Calculated properties

[r2SCAN meta-GGA] ScNbS2 (#11): K_0 = 126 GPa
[GGA-PBE] copper(III) fluoride (#167): formation energy per atom = -1.35 eV/atom
[HSE06 hybrid DFT] KMg4BiAs2 (#166): calculated minimum direct energy gap = 1.52 eV
[r2SCAN+U] CoGeF8 (#14): atomic volume = 12.3 A^3/atom